Simulation summary

* Bi₂STeCl₂ (P3m1, trigonal), [0001] axis strained uniaxially by -1%: PET-MAD-S 1.6+D3(BJ) (machine-learned potential) volume 30.1 Å^3/atom
* SnWS₃Se (P3m1, trigonal): rev-vdW-DF2 E_form -0.39 eV/atom